HSE06 run on Ni2CuAl2 in R3m, (11-20) surface, 8.0 Å film finished: work function Φ = 4.33 eV
PBEsol run on ScPdGa in Pnma, No. 62, (001) slab, t_film = 11.2 Å finished: work function Φ = 4.54 eV
PBEsol run on La2PAs in P4/mmm, No. 123, (110) slab, t_film = 12.1 Å finished: work function Φ = 3.75 eV
PBEsol run on Ti2Ta, (10-11) slab, approximately 9 Å thick, with Sc on the outermost Ti sites finished: work function Φ = 3.68 eV
r2SCAN run on ScCr6Ge6 in P6/mmm, No. 191, (10-11) slab, t_film = 7.6 Å (remark: doubtful: the cells may be in different spin or electronic states, so their differences needn't come from the stated change) finished: work function Φ = 4.57 eV
r2SCAN run on MnPt2Cu6 in C2/m, (100) surface, 15.8 Å film (remark: not the ground state) finished: work function Φ = 4.29 eV
r2SCAN run on MgLaNiAl, (110) slab, around 8 Å in thickness, indices relative to the ordered structure's axes, outermost Al exchanged for Ga finished: work function Φ = 4.04 eV
HSE06 run on InSn3Bi in P21/m, No. 11, (010) slab, t_film = 6.0 Å finished: work function Φ = 3.92 eV
PBEsol run on ZrRhCuSi2 in I-4m2, No. 119, (100) slab, t_film = 3.7 Å finished: work function Φ = 4.46 eV
vdW-DF-C09 run on Ti6Al2O in P-3m1, No. 164, (0001) slab, t_film = 13.9 Å finished: work function Φ = 4.14 eV
HSE06 run on Ti5ZnSb2 in I4/mcm, No. 140, (101) slab, t_film = 4.6 Å finished: work function Φ = 3.88 eV
HSE06 run on MgNiIn in Pnma, No. 62, (100) slab, t_film = 17.0 Å finished: work function Φ = 3.93 eV
LDA run on NbMoSe3Te in Pmn21, No. 31, nanosheet, 3L (remark: doubtful) finished: work function Φ = 5.71 eV
r²SCAN+SOC run on TaMo in I4/mmm, No. 139, (110) slab, t_film = 8.0 Å finished: work function Φ = 3.95 eV
r2SCAN run on Y3Co2Sn3 in C2/m, No. 12, (010) slab, t_film = 8.6 Å finished: work function Φ = 4.28 eV
LDA run on Rb2TcBr2I4 in C2/m, No. 12, (001) slab, t_film = 6.3 Å (remark: doubtful: a label or description may not fit the structure that was computed) finished: work function Φ = 5.09 eV
HISS run on Cr2NiB2 in Immm, No. 71, (100) slab, t_film = 10.6 Å finished: work function Φ = 4.28 eV
EV93 run on BaSrCuGe in R3m, No. 160, (11-20) slab, t_film = 4.3 Å finished: work function Φ = 2.22 eV
r2SCAN run on Co6BSn2 in Fm-3m, No. 225, (111) slab, t_film = 8.6 Å finished: work function Φ = 4.41 eV
HSE06 run on Pt2SSe3, selenium-site antimony (SbSe) (site 5 of 6) in a sheet, x_Sb = 8.33% (remark: doubtful) finished: work function Φ = 6.10 eV
r2SCAN run on Ta5Co in C2/m, No. 12, (100) slab, t_film = 14.4 Å finished: work function Φ = 4.04 eV
HSE06 run on MoMnAs, (110) film, about 8 Å thick (on the ordered crystal's own axes), with Fe for the outermost Mn finished: work function Φ = 4.46 eV
r2SCAN run on TaNbIn in I4mm, No. 107, (100) slab, t_film = 8.7 Å finished: work function Φ = 3.74 eV
HSE06 run on Ti6Bi2N, (0001) film, about 14 Å thick (on the ordered crystal's own axes) finished: work function Φ = 3.97 eV
r2SCAN run on Ru2CoCuAl4, (110) slab, approximately 8 Å thick, with Ir on the outermost Al sites (remark: doubtful) finished: work function Φ = 5.26 eV
HISS+SOC run on PdAu2Sn2Sb2 in C2/m, No. 12, (110) slab, t_film = 11.8 Å finished: work function Φ = 4.61 eV
r2SCAN run on CrB-type YGe, (110) slab, t_film = 7.9 Å finished: work function Φ = 2.32 eV
PBEsol run on Co5Pd in P-3m1, (10-10) surface, 8.8 Å film finished: work function Φ = 4.72 eV
HSE12s run on Y3Cu2Zn4 in C2/m, No. 12, (001) slab, t_film = 15.1 Å finished: work function Φ = 3.09 eV
PBEsol run on VRh3 in P63/mmc, (0001) surface, 12.8 Å film finished: work function Φ = 5.15 eV
r2SCAN run on Ti3Sn in I4/mmm, No. 139, (100) slab, t_film = 6.0 Å finished: work function Φ = 4.10 eV
PBEsol run on Mn2GaGe in I4mm, No. 107, (110) slab, t_film = 7.7 Å (remark: doubtful) finished: work function Φ = 4.64 eV